{"formula": "monoclinic AuTiF6 (gold titanium fluoride)", "sg": "C2/m", "xc": "r2SCAN+U+rVV10", "largest sphere-integrated spin magnetic moment [μ_B]": 0.61}
{"formula": "tetragonal BaMnSi (barium manganese silicide)", "sg": "P4/nmm", "xc": "r2SCAN+rVV10", "largest sphere-integrated spin magnetic moment [μ_B]": 3.91}
{"formula": "monoclinic Na2CeVO4 (sodium cerium vanadium oxide)", "sg": "P2/m", "xc": "r2SCAN+U", "largest sphere-integrated spin magnetic moment [μ_B]": 2.11}
{"formula": "orthorhombic Hf-Co-Cu compound Hf4CoCu3", "sg": "Pmm2", "xc": "DFT-r2SCAN", "largest sphere-integrated spin magnetic moment [μ_B]": 0.88}
{"formula": "rhombohedral Li2WCl6 (lithium tungsten chloride)", "sg": "R-3", "xc": "r2SCAN+U+rVV10", "largest sphere-integrated spin magnetic moment [μ_B]": 1.27}
{"formula": "VSn4", "sg": "Im-3m", "xc": "DFT-r2SCAN", "largest sphere-integrated spin magnetic moment [μ_B]": 2.00}
{"formula": "Mn2FeIr9", "sg": "P4/mmm", "xc": "DFT-r2SCAN", "largest sphere-integrated spin magnetic moment [μ_B]": 3.43}
{"formula": "tetragonal Sc-Co-Cu compound Sc6CoCu", "sg": "I4/mmm", "xc": "DFT-r2SCAN", "largest sphere-integrated spin magnetic moment [μ_B]": 1.39}
{"formula": "monoclinic Sr2LuWO6 (strontium lutetium tungsten oxide)", "sg": "C2/m", "xc": "r2SCAN+U", "largest sphere-integrated spin magnetic moment [μ_B]": 0.42}
{"formula": "trigonal Hf-Co-Al compound HfCo3Al2", "sg": "P-3m1", "xc": "DFT-r2SCAN", "largest sphere-integrated spin magnetic moment [μ_B]": 1.07}
{"formula": "K3BiPu2O9", "sg": "C2", "xc": "r2SCAN+U", "largest sphere-integrated spin magnetic moment [μ_B]": 1.94, "mean spin splitting ⟨ΔEs⟩ of the filled bands (topmost 1 eV) [eV]": 0.057, "mean spin splitting ⟨ΔEs⟩ of the empty bands (lowest 1 eV) [eV]": 0.024, "total energy of the lowest non-AM ordering minus that of the lowest AM ordering [meV per magnetic atom]": 0.2}
{"formula": "MnRh2Ir", "sg": "I-4m2", "xc": "DFT-r2SCAN", "largest sphere-integrated spin magnetic moment [μ_B]": 3.69}
{"formula": "monoclinic Li5WO5 (lithium tungsten oxide)", "sg": "C2/m", "xc": "r2SCAN+U", "largest sphere-integrated spin magnetic moment [μ_B]": 0.41}
{"formula": "Ca2NiRh2", "sg": "Immm", "xc": "DFT-r2SCAN", "largest sphere-integrated spin magnetic moment [μ_B]": 0.34}
{"formula": "RaMoO3", "sg": "P4/mmm", "xc": "r2SCAN+U", "largest sphere-integrated spin magnetic moment [μ_B]": 1.10}
{"formula": "orthorhombic Cu2Cr3TaS8 (copper chromium tantalum sulfide)", "sg": "Pmma", "xc": "DFT-r2SCAN", "largest sphere-integrated spin magnetic moment [μ_B]": 2.75, "total energy of the lowest non-AM ordering minus that of the lowest AM ordering [meV per magnetic atom]": -15}
{"formula": "monoclinic CoGa2GeO6", "sg": "C2/c", "xc": "r2SCAN+U", "largest sphere-integrated spin magnetic moment [μ_B]": 2.59}
{"formula": "orthorhombic ZrNbO4 (zirconium niobium oxide)", "sg": "Cmmm", "xc": "DFT-r2SCAN", "largest sphere-integrated spin magnetic moment [μ_B]": 0.45}
{"formula": "monoclinic Hf2ZrCo4As4 (hafnium zirconium cobalt arsenide)", "sg": "Pm", "xc": "DFT-r2SCAN", "largest sphere-integrated spin magnetic moment [μ_B]": 1.20}
{"formula": "orthorhombic Cr-Rh compound CrRh", "sg": "Pmma", "xc": "DFT-r2SCAN", "largest sphere-integrated spin magnetic moment [μ_B]": 2.76}
{"formula": "rhombohedral Ag3MnSc3S8 (silver manganese scandium sulfide)", "sg": "R-3m", "xc": "DFT-r2SCAN", "largest sphere-integrated spin magnetic moment [μ_B]": 3.16}
{"formula": "tetragonal CaMg14MnO16 (calcium magnesium manganese oxide)", "sg": "P4/mmm", "xc": "r2SCAN+U", "largest sphere-integrated spin magnetic moment [μ_B]": 4.18}
{"formula": "monoclinic TlCaMnCl5 (thallium calcium manganese chloride)", "sg": "C2/c", "xc": "r2SCAN+U+rVV10", "largest sphere-integrated spin magnetic moment [μ_B]": 4.35}
{"formula": "tetragonal Y-Sc-In compound Y6ScIn", "sg": "P4/mmm", "xc": "DFT-r2SCAN", "largest sphere-integrated spin magnetic moment [μ_B]": 0.41}
{"formula": "Ti3Pd4Al", "sg": "Pmma", "xc": "DFT-r2SCAN", "largest sphere-integrated spin magnetic moment [μ_B]": 0.76, "total energy of the lowest non-AM ordering minus that of the lowest AM ordering [meV per magnetic atom]": -28}
{"formula": "orthorhombic ordered V3Sn0.75Ge0.25", "sg": "Pmmm", "xc": "DFT-r2SCAN", "largest sphere-integrated spin magnetic moment [μ_B]": 1.32}
{"formula": "trigonal EuMg2Sb2 (europium magnesium antimonide)", "sg": "P-3m1", "xc": "r2SCAN+rVV10", "largest sphere-integrated spin magnetic moment [μ_B]": 6.92}
{"formula": "monoclinic Mn-Pd-In compound Mn2Pd8In", "sg": "C2/m", "xc": "DFT-r2SCAN", "largest sphere-integrated spin magnetic moment [μ_B]": 4.15}
{"formula": "Sc2TiTe4", "sg": "C2/m", "xc": "r2SCAN+rVV10", "largest sphere-integrated spin magnetic moment [μ_B]": 1.28}
{"formula": "V2I3Br3", "sg": "Pm", "xc": "r2SCAN+U+rVV10", "largest sphere-integrated spin magnetic moment [μ_B]": 1.85, "total energy of the lowest non-AM ordering minus that of the lowest AM ordering [meV per magnetic atom]": -1.0}
{"formula": "monoclinic Rb2LiVBr6 (rubidium lithium vanadium bromide)", "sg": "C2/m", "xc": "r2SCAN+U+rVV10", "largest sphere-integrated spin magnetic moment [μ_B]": 1.84}
{"formula": "monoclinic Cu2MnSnTeSe3", "sg": "Cm", "xc": "r2SCAN+rVV10", "largest sphere-integrated spin magnetic moment [μ_B]": 4.23}